Compound & Case & Method & Remark & Quadrupole coupling C_Q of ¹⁷O [MHz] & Field-gradient asymmetry η \\
\hline
amorphous InGaZnO4 (cooled at 3 K/ps) & O atom (bonded to 1 In, 1 Ga and 2 Zn; 3.15 Å from the defect) at an O vacancy holding one H (charge -1; as H on metal; the missing O was bonded to 1 In, 1 Ga and 2 Zn; nearest metals Zn at 1.6 Å, Zn at 1.9 Å, Ga at 2.2 Å, In at 2.6 Å and Ga at 3.0 Å) & r2SCAN & such values missed their lab check; a learned potential made the glass; metals trap two of the electrons, and in HSE06 such forms are almost never as stable as charge +1 & -1.70 & 0.86 \\
amorphous InGaZnO_x (In/Ga/Zn molar ratio 3/1/2) & O atom (bonded to 1 In, 1 Ga and 2 Zn; 2.85 Å from the defect) at interstitial H (charge -1; as H on metal; nearest metals Zn at 1.8 Å, In at 1.9 Å, In at 2.8 Å, Zn at 3.1 Å and Ga at 3.3 Å) & r2SCAN & such values missed their lab check; a learned potential made the glass; usually not the lowest form at this charge & 2.73 & 0.85 \\